formula  case  functional  remark  stable charge state across the Si₀.₇₅Ge₀.₂₅ band gap [e]
Si dangling bond (backed by three Si) with Sb in place of the Si near the interface of SiO2 on Si0.75Ge0.25(001) strained to Si  d_int = 0.8 Å (in Si₀.₇₅Ge₀.₂₅, from interface #2)  r2SCAN meta-GGA  one site in one model; shallow levels aren't counted  0.00
B on Si's site near the interface of pseudomorphic Si0.75Ge0.25 on Si(001)  d_int = 7.6 Å (in Si₀.₇₅Ge₀.₂₅, from interface #1)  HISS  one site in one model; shallow levels aren't counted  -1